Computed values

transition-state theory on r²SCAN+rVV10 gives methanethiol adsorbed on a-Si3N4 slab terminated by NH2 (4.3 nm⁻²) and NH (4.3 nm⁻²) (1.16 nm² cell, gas at 10 Pa) (remark: not checked against measurements; one patch of a glass that a learned potential made; the slab has a lower form) a log10 of the equilibrium fractional coverage by the intact molecule, ignoring reactions (250 °C) of -6.5.
optB88-vdW//r²SCAN+rVV10 gives the reaction O-H* + HfCl4 → O-HfCl3* + HCl on methylated amorphous SiO2 (a model of SiOCH), with 2.8 Si-CH3 and 1.4 OH per nm² (1.45 nm² cell) (remark: r2SCAN+rVV10 missed its lab check on barriers; one patch of a glass that a learned potential made; the slab may have a lower form) an activation barrier (from the adsorbed state) of 0.64 eV and a transition-state energy (relative to the separated reactants) of -0.39 eV.
ωB97M-V//PBE0-D3(BJ) gives the gas-phase reaction PH2I → PH + HI (remark: not checked against measurements; spin-contaminated; the products need a change of spin) an activation enthalpy at 298 K (one step) of 282.4 kJ/mol, a Gibbs energy of activation at 298 K and 1 bar (one step) of 269 kJ/mol, a Gibbs energy of activation at 500 K and 1 bar (one step) of 261 kJ/mol and a Gibbs energy of activation at 700 K and 1 bar (one step) of 254 kJ/mol.
HSE06 + one-dimensional multiphonon theory gives a substitutional vanadium impurity in diamond cubic Si in Fd-3m, #227 (net spin 1 μB at charge 0 and 2 μB at charge -1) (remark: the spin is unsure; other routes probably dominate; such values missed their lab check badly, and real capture can be far faster) a direct multiphonon capture cross-section at 300 K (hole capture at charge -1) of 4.5e-21 cm², a direct multiphonon capture cross-section at 150 K (hole capture at charge -1) of 2.1e-21 cm², a direct multiphonon capture cross-section at 450 K (hole capture at charge -1) of 8.6e-21 cm², a direct multiphonon capture coefficient at 300 K (hole capture at charge -1) of 7e-14 cm³/s and an activation energy of the capture cross-section near 300 K (hole capture at charge -1) of 0.04 eV.